DFT results

H_i defect in amorphous In-Ga oxide, cation ratio In:Ga = 1:1, mean over samples by HISS (remark: a learned potential made the glass; not checked against measurements) → E_CBM − ε(+1/-1) for the lowest-energy site at each q (hydride only at q = -1) -0.70 eV
amorphous In-Ga-Zn oxide (In:Ga:Zn = 2:1:2), Zn atom (bonded to 4 O at 1.87 to 2.12 Å), defect-free, quenched sample 2 by r²SCAN with semicore states (remark: such values missed their lab check; a learned potential made the glass; the sign means little, as η is near 1) → C_Q (e²qQ/h) of ⁶⁷Zn 34.2 MHz
clean Cu2O(111), ordered monolayer of the thiol C10H5F17S (R-SH → RS* + H*, R = 1H,1H,2H,2H-perfluorodecyl, H* on a surface anion) by optB88-vdW on rev-vdW-DF2 geometries (remark: not checked against measurements; a non-stoichiometric surface may be more stable; a small difference, which magnifies errors; at one density or more, includes a rearrangement of the surface) → reaction energy per additional molecule as coverage goes from 1.61 to 2.15 nm⁻² (negative if favourable) -3.2 eV, reaction energy per additional molecule as coverage goes from 2.15 to 3.23 nm⁻² (negative if favourable) -2.7 eV
*Ir(CH2CHCH2)3 → *Ir(CH2CHCH2)2(CH2CCH2) + *H over Ir(211) by rev-vdW-DF2 (remark: this method missed its lab check) → activation energy from the adsorbed reactant 1.22 eV, apparent activation energy relative to the gas-phase reactant -4.30 eV